r2SCAN predicts that tetragonal Co₂NiP in I4̄ has an on-site magnetic moment m_Ni of 0.11 Bohr magnetons.
r2SCAN predicts that tetragonal LaMnFeSi₂ in I4̄m2 has a La 5d PDOS per atom integrated over occupied states of 2.4, an E_F-referenced center of mass of the occupied La 5d partial DOS of -2.70 eV, a La 4f PDOS per atom integrated over occupied states of 0.2, an E_F-referenced center of mass of the occupied La 4f partial DOS of -1.91 eV, a Mn 3d PDOS per atom integrated over occupied states of 5.7 and an E_F-referenced center of mass of the occupied Mn 3d partial DOS of -2.77 eV.
r2SCAN gives tetragonal BaPdIn₆ in P4/mmm a 11 component of the elastic stiffness tensor in Voigt notation of 85.7 GPa, a 12 component of the elastic stiffness tensor in Voigt notation of 27.6 GPa, a 13 component of the elastic stiffness tensor in Voigt notation of 39.2 GPa, a 33 component of the elastic stiffness tensor in Voigt notation of 93.5 GPa, a 44 component of the elastic stiffness tensor in Voigt notation of 22.8 GPa and a 66 component of the elastic stiffness tensor in Voigt notation of 24.1 GPa.
r2SCAN predicts that orthorhombic Ca₃MgIn₂ in Cmmm has a (ρλ)_max (worst transport axis) of 14.2 ×10⁻¹⁶ Ω m².
r2SCAN predicts that Pd2AuAl2 in P4/mbm has a (ρλ)_max (worst transport axis) of 16.5 ×10⁻¹⁶ Ω m².
r²SCAN+rVV10 predicts that PdPt3Te8 in C2/m has a Te 5p PDOS per atom integrated over occupied states of 4.1 and an E_F-referenced center of mass of the occupied Te 5p partial DOS of -3.79 eV.
HSE06 predicts that hexagonal BaCuSb in P6₃/mmc has a calculated band-gap energy of 0.15 eV.
r2SCAN gives tetragonal MgPt₆Zn in P4/mmm a nearest-neighbour spacing d(Pt–Pt) of 2.75 Å, a closest Pt–Zn contact distance of 2.75 Å and a closest Mg–Pt contact distance of 2.76 Å.
r²SCAN+rVV10 predicts that NpOBr in P4/nmm has a total magnetic moment per atom of 0.00 Bohr magnetons per atom.
r²SCAN+rVV10 gives rhombohedral LaAg₈Te₆ in R3̄ a shear elastic modulus of 12.8 GPa, a Young modulus of 33.9 GPa, a Poisson ratio of 0.33, a ρ of 7.47 g cm⁻³, a bulk modulus of elasticity of 33.1 GPa and a Ranganathan–Ostoja-Starzewski anisotropy index of 0.32.
r2SCAN predicts that CsScH2As2O8 in P21/c has a hole mass 2° off the bc-plane normal of 2.4 mₑ, an effective hole mass along a direction tilted 2° from the c axis of 11 mₑ and a hole effective mass along the b axis of 16 mₑ.
r²SCAN+rVV10 predicts that monoclinic Rb₂ThI₄Cl₂ in C2/m has an E_form of -1.88 eV/atom.
r2SCAN gives orthorhombic ScPt₂Zn in Pmmn a spectral extent of optical hyperbolicity of 0.00 eV and a mean imaginary dielectric constant ε₂ due to interband transitions at wavelengths of 800 to 2500 nm of 28.
r2SCAN predicts that orthorhombic SrTeO₃ in Pnma has an electron band mass of 1.60 mₑ.
r2SCAN gives cubic SrCaMg₄ in F4̄3m a lightness (L*) of 91, an a* (CIELAB colour) of -2, a b* value of 21 and a chroma C* of 21.
r²SCAN+rVV10 gives triclinic C₁₂H₂₄Cl₄CuN₆O₈S₂ in P1̄ a S quadrupolar coupling constant C_Q (absolute value) of 2.31 MHz and a highest nuclear quadrupole resonance frequency of sulfur of 1.18 MHz.